Simulation summary

We ran r2SCAN on Co2MoAl (space group P4/mmm) and found that its interband part of Im ε(ω) at a photon energy of 0.5 eV is 28, its interband part of Im ε(ω) at a photon energy of 0.75 eV is 32, its interband part of Im ε(ω) at a photon energy of 1 eV is 38, its interband part of Im ε(ω) at a photon energy of 1.25 eV is 38, its interband part of Im ε(ω) at a photon energy of 1.5 eV is 30 and its interband part of Im ε(ω) at a photon energy of 2 eV is 25. We ran r2SCAN on La4Ag2Au5 (space group P2/m) and found that its interband part of Im ε(ω) at a photon energy of 0.5 eV is 85, its interband part of Im ε(ω) at a photon energy of 0.75 eV is 52, its interband part of Im ε(ω) at a photon energy of 1 eV is 37, its interband part of Im ε(ω) at a photon energy of 1.25 eV is 28, its interband part of Im ε(ω) at a photon energy of 1.5 eV is 17 and its interband part of Im ε(ω) at a photon energy of 2 eV is 10. When BaCu4S4 (space group I4/m) is calculated with r2SCAN, the interband part of Im ε(ω) at a photon energy of 3 eV is 1.8 and the interband part of Im ε(ω) at a photon energy of 5 eV is 5.7. We ran r2SCAN on W2Ru5ZnB2 (space group P4/mbm) and found that its interband part of Im ε(ω) at a photon energy of 0.5 eV is 35, its interband part of Im ε(ω) at a photon energy of 0.75 eV is 22, its interband part of Im ε(ω) at a photon energy of 1 eV is 27, its interband part of Im ε(ω) at a photon energy of 1.25 eV is 34, its interband part of Im ε(ω) at a photon energy of 1.5 eV is 36 and its interband part of Im ε(ω) at a photon energy of 2 eV is 25. When VMoB3 (space group Cmcm) is calculated with r2SCAN, the interband part of Im ε(ω) at a photon energy of 3 eV is 14 and the interband part of Im ε(ω) at a photon energy of 5 eV is 13. When PtZr6N4 (space group Cmcm) is calculated with r2SCAN, the interband part of Im ε(ω) at a photon energy of 3 eV is 7.9 and the interband part of Im ε(ω) at a photon energy of 5 eV is 7.8. We ran r2SCAN on V6GeSb (space group Pm-3) and found that its interband part of Im ε(ω) at a photon energy of 3 eV is 20 and its interband part of Im ε(ω) at a photon energy of 5 eV is 8.1. We ran r2SCAN+rVV10 on La6SeBr8 (space group R-3) and found that its interband part of Im ε(ω) at a photon energy of 0.5 eV is 12, its interband part of Im ε(ω) at a photon energy of 0.75 eV is 4.5, its interband part of Im ε(ω) at a photon energy of 1 eV is 3.8, its interband part of Im ε(ω) at a photon energy of 1.25 eV is 5.8, its interband part of Im ε(ω) at a photon energy of 1.5 eV is 7.4 and its interband part of Im ε(ω) at a photon energy of 2 eV is 11. We ran r2SCAN on CaMgAg (space group P-62m) and found that its interband part of Im ε(ω) at a photon energy of 0.5 eV is 88, its interband part of Im ε(ω) at a photon energy of 0.75 eV is 39, its interband part of Im ε(ω) at a photon energy of 1 eV is 30, its interband part of Im ε(ω) at a photon energy of 1.25 eV is 21, its interband part of Im ε(ω) at a photon energy of 1.5 eV is 11 and its interband part of Im ε(ω) at a photon energy of 2 eV is 5.2. We ran r2SCAN on YSc2As3 (space group P-3m1) and found that its interband part of Im ε(ω) at a photon energy of 3 eV is 11 and its interband part of Im ε(ω) at a photon energy of 5 eV is 8.4. When La8GaAl2 (space group C2/m) is calculated with r2SCAN, the interband part of Im ε(ω) at a photon energy of 0.5 eV is 92, the interband part of Im ε(ω) at a photon energy of 0.75 eV is 58, the interband part of Im ε(ω) at a photon energy of 1 eV is 45, the interband part of Im ε(ω) at a photon energy of 1.25 eV is 39, the interband part of Im ε(ω) at a photon energy of 1.5 eV is 34 and the interband part of Im ε(ω) at a photon energy of 2 eV is 25. When Mg5Au4Sn (space group P4/mmm) is calculated with r2SCAN, the interband part of Im ε(ω) at a photon energy of 0.5 eV is 119, the interband part of Im ε(ω) at a photon energy of 0.75 eV is 59, the interband part of Im ε(ω) at a photon energy of 1 eV is 34, the interband part of Im ε(ω) at a photon energy of 1.25 eV is 28, the interband part of Im ε(ω) at a photon energy of 1.5 eV is 22 and the interband part of Im ε(ω) at a photon energy of 2 eV is 10. We ran r2SCAN on YMg7 (space group P-6m2) and found that its interband part of Im ε(ω) at a photon energy of 0.5 eV is 155, its interband part of Im ε(ω) at a photon energy of 0.75 eV is 62, its interband part of Im ε(ω) at a photon energy of 1 eV is 42, its interband part of Im ε(ω) at a photon energy of 1.25 eV is 37, its interband part of Im ε(ω) at a photon energy of 1.5 eV is 33 and its interband part of Im ε(ω) at a photon energy of 2 eV is 12. When Tl3WO7 (space group Cmcm) is calculated with r2SCAN, the interband part of Im ε(ω) at a photon energy of 0.5 eV is 2.0, the interband part of Im ε(ω) at a photon energy of 0.75 eV is 3.4, the interband part of Im ε(ω) at a photon energy of 1 eV is 5.9, the interband part of Im ε(ω) at a photon energy of 1.25 eV is 6.1, the interband part of Im ε(ω) at a photon energy of 1.5 eV is 2.7 and the interband part of Im ε(ω) at a photon energy of 2 eV is 1.6. We ran r2SCAN on AuSbAs2 (space group C2/m) and found that its interband part of Im ε(ω) at a photon energy of 0.5 eV is 29, its interband part of Im ε(ω) at a photon energy of 0.75 eV is 34, its interband part of Im ε(ω) at a photon energy of 1 eV is 38, its interband part of Im ε(ω) at a photon energy of 1.25 eV is 38, its interband part of Im ε(ω) at a photon energy of 1.5 eV is 27 and its interband part of Im ε(ω) at a photon energy of 2 eV is 20. We ran r2SCAN on HfFeC (space group P-62m) and found that its interband part of Im ε(ω) at a photon energy of 0.5 eV is 35, its interband part of Im ε(ω) at a photon energy of 0.75 eV is 25, its interband part of Im ε(ω) at a photon energy of 1 eV is 26, its interband part of Im ε(ω) at a photon energy of 1.25 eV is 23, its interband part of Im ε(ω) at a photon energy of 1.5 eV is 19 and its interband part of Im ε(ω) at a photon energy of 2 eV is 16.